Calculations on YPd₃Au₄ in #71 with GAM (remark: doubtful: it includes the strain energy of another functional's geometry) yield a formation energy of -0.37 eV/atom.
Calculations on the (112̄0) surface plane of Ca₅Mg in #187 (5.7 Å film) with AM05 (remark: doubtful: it includes the strain energy of another functional's geometry) yield a surface energy of 0.71 J/m2.
Calculations on Hg₄Zn₁₂Se₁₁STe₄ in #8 with PBEsol yield a computed gap between filled and empty levels of 0.146 eV.
With optB88-vdW, we obtain for a Ge substitutional on As (Ge_As) in In₃AlP₂As₂ in #38 (1 in 8) (remark: doubtful: it includes the strain energy of another functional's geometry) a substitution energy of 1.36 eV.
Calculations on a Ga substitutional on Pt (Ga_Pt) (site 5 of 7) in Pt₇Ag₅ in #8 (1 in 21) with HSE06 (remark: doubtful: it includes the strain energy of another functional's geometry) yield a substitution energy of -1.62 eV.
With HISS, we obtain for a (101̄1)-oriented film of RuRh (about 9 Å thick ({20-21} on the underlying hexagonal axes)) a work function of 4.60 eV.
Calculations on a neutral missing Ti atom (v_Ti) (site 1 of 3) in Ti₃Cu₄In in #123 (32-atom cell) with r²SCAN yield a density of states within about 0.4 eV of the Fermi level of 0.654 states/eV per atom, a spin polarisation near the Fermi level of 11.33 %, a net spin moment of the cell of 8.315 μB and a largest spin moment on one atom of 1.074 μB.
With PET-OMat-S (machine-learned potential), we obtain for the (010) surface plane of Sc₃RhCo₂Ge₃ in #38 (22.1 Å film) a surface energy of 1.78 J/m2.
With LDA, we obtain for AlSnS₂ in #140 (remark: without LO-TO splitting) a highest zone-center phonon of 484 cm-1.
With rigid-ion Morse (force field), we obtain for MgZnGeO₄ in #8 a bulk modulus of 106 GPa.
Calculations on the (101̄1) surface plane of lonsdaleite silicon (4.4 Å film, hydrogen-capped) with LDA yield an ionization potential of 5.20 eV.
Calculations on P substituting for Se (site 2 of 6) in HfPt3Se6Te2 in P3m1 (1 in 18) with rVV10 yield a substitution energy of 0.63 eV.
With PBEsol+SOC, we obtain for the (100) surface plane of NdRh₂B₂C in #139 (3.8 Å film) a work function of 3.96 eV.
With optB88-vdW, we obtain for the (100) surface plane of CoPtNi₂ in #139 (7.2 Å film) (remark: doubtful: it includes the strain energy of another functional's geometry) a surface energy of 2.48 J/m2.
Calculations on zirconium carbosulfide MAX phase in #194 with PBEsol yield a formation energy of -1.50 eV/atom.
Calculations on orthorhombic copper germanate in #51 with SOGGA yield a magnetic moment of 0.19 μB/atom.
With PBEsol, we obtain for Rh₄PtGa₅ in #123 a volume of 13.7 Å³/atom.
Calculations on the (100) surface plane of Hf₄VGa₃ in #140 (10.4 Å film) with HSEsol yield a work function of 4.00 eV.
With r²SCAN, we obtain for the (101̄0) surface plane of MoIr₃ in #194 (14.2 Å film) a density of states within about 0.2 eV of the Fermi level of 0.716 states/eV per atom.
With PBEsol, we obtain for Ta3W3Al2 in R32 a volume of 16.1 Å³/atom.
Calculations on a Li substitutional on Fe (Li_Fe) (site 1 of 2) in orthorhombic iron disilicide (1 in 8) with MS-B86bl (remark: doubtful: the cell isn't fully relaxed) yield a substitution energy of 3.35 eV.
With optB88-vdW, we obtain for the (010) surface plane of La₃In₂Ga₂ in #12 (4.1 Å film) a density of states within about 0.2 eV of the Fermi level of 1.160 states/eV per atom.
Calculations on TiCo₆Si₆ in #191 with HSE06 yield a density of states within about 0.4 eV of the Fermi level of 0.240 states/eV per atom, a spin polarisation near the Fermi level of -1.83 % and a largest spin moment on one atom of 0.709 μB.
Calculations on CaAl₂Te₄ in #97 with mTASK yield a computed band gap of 2.92 eV.
Calculations on V₅Mo in #164 with HSE06 yield a density of states within about 0.4 eV of the Fermi level of 1.063 states/eV per atom.
With r²SCAN, we obtain for the (100) surface plane of TiIr₂Ga in #139 (8.1 Å film) a surface energy of 2.61 J/m2.
Calculations on the (10-11) surface of BaMg2Ag2Ga2 in R-3m (11.6 Å film) with HSE06 (remark: doubtful: it includes the strain energy of another functional's geometry) yield a surface energy of 0.90 J/m2.
Calculations on a Ga substitutional on Sc (Ga_Sc) (next to 3 Se and 3 Te) in Sc₃Te₂Se₂ in #2 (1 in 12) with optB88-vdW (remark: doubtful: it includes the strain energy of another functional's geometry) yield a substitution energy of 2.68 eV.
Calculations on the (100) surface plane of Cs₂MoOCl₅ in #107 (7.2 Å film) with r2SCAN+D3(BJ) yield an electron affinity of 4.24 eV.
With r2SCAN+rVV10+SOC, we obtain for the (110) surface of Au2Ag8In in C2/m (7.9 Å film) a work function of 4.29 eV.
Calculations on the (110) surface of CuPtSb in Cmce (9.8 Å film) with r2SCAN+D3(BJ) (remark: doubtful: it includes the strain energy of another functional's geometry) yield a surface energy of 1.41 J/m2.
Calculations on the (101̄0) surface plane of SrNiCu₂ in #166 (7.1 Å film) with r²SCAN yield a mean distance to the nearest neighbour of 2.485 Å, a distance between the film's outermost nuclei of 6.522 Å and a shortest distance between two atoms of 2.300 Å.